Computed values

Compound; Symmetry; System; Functional; Theoretical band gap [eV]; observed
TiSn2PtS8; P2/m; [100] axis strained by -2.25%, remaining dimensions unchanged; optB88-vdW; 0.00; -
InTe (indium monotelluride); -; two-dimensional crystal; r2SCAN+D4; 1.94; -
ordered Ge0.25Si0.75O2; C2; (001) biaxial strain, ε = -0.5%; GGA-PBEsol; 4.66; -
BN (boron nitride); F-43m; -; GW (G0W0 from PBE); 6.06; band gap 6.4 eV (zincblende, 300 K)
HgMg2S3; P6_3mc; -; HSE06@PBE; 2.03; -
Li3Mg; Fm-3m; -; PBE+D4; 0.00; -
Nb2Mo; Fmmm; -; r²SCAN; 0.00; -
YScInN3; P3m1; -; HSE; 2.24; -
ordered Sc0.5In0.5N; P-3m1; -; HSEsol; 1.70; -
1T-tin diselenide; P-3m1; -; DFT-LDA; 0.00; band gap 0.97 eV (trigonal, indirect)
ordered Sc0.5Ga0.5N; R-3m; -; GW (G0W0 from PBE); 2.61; -
ordered TiGe0.5Si1.5; C222; -; RPBE; 0.00; -
In2GaYN4; Pm; -2% [001] uniaxial strain; GGA-PBEsol; 0.67; -
Ba2AgAuBi2; P-6m2; -1% [0001] uniaxial strain; B3LYP; 0.00; -
ordered MoSe0.5Te1.5; P3m1; (0001) biaxial strain, ε = -1.5%; HSE06@PBE; 0.92; -
ordered InGa0.5Al0.5O3; R3; (11-20) biaxial strain, ε = -0.75%; GGA-PBEsol; 2.15; -
KGeI3; Pm-3m; -; PBE0; 1.30; -
InGaO3; R32; -; rSCAN; 2.25; InGaO3 (β-Ga2O3 type, C2/m): band gap 3.3 eV (approximate)
CdSiCS; P3m1; -0.5% [0001] uniaxial strain; PW91; 0.74; -
ZrPbSi2O8; Pmmm; -; GGA-PBE; 0.28; -
ordered Mg0.25Cd0.25Hg0.5Te; Pmm2; +0.75% [001] uniaxial strain; HSE06@PBE; 0.97; -
GaAl5P6; P3m1; -; GGA-PBE; 1.56; -
Cu3PS2Se2; C2; -; HSE06+D4; 1.34; -
GaAlAsSb; Pmm2; -; HSE06@PBE; 0.73; -